| formula | system | theory | remark | result |
|---|---|---|---|---|
| hydroxylated α-cristobalite SiO2(101) with 4.9 single silanols per nm² | etch step (*O)3SiF + HF(g) → (*O)2SiF2 + *OH (HF breaking the Si-O back bond, with a neighbouring group of the surface as the proton's relay), A = 1.63 nm² per surface cell | HSE06-D3(BJ)//r2SCAN+rVV10 | not checked against measurements | E_ads before reaction (negative = bound) -0.62 eV; E(product) − E(separated reactants) 0.34 eV; ΔE (separated reactants → product, best site) -0.32 eV |
| a-InGaZnO4 | In atom (neighbours O at 2.01, 2.11, 2.16 and 2.30 Å; H at 1.75 Å; nearest metal Ga at 3.01 Å; 1.75 Å from the defect) at an O vacancy holding one H (charge -1; as H on metal; the missing O was bonded to 3 In and 1 Zn; nearest metals Zn at 1.6 Å, In at 2.0 Å, In at 2.3 Å, In at 2.5 Å and Ga at 3.6 Å) | LAK ΔSCF on r2SCAN geometries | not checked against measurements; a learned potential made the glass; metals trap two of the electrons, and in HSE06 such forms are almost never as stable as charge +1; without the cell's charged background, about 0.2 eV higher per unit of positive charge | indium 3d core-level binding energy minus its mean value in the film without defects -0.29 eV |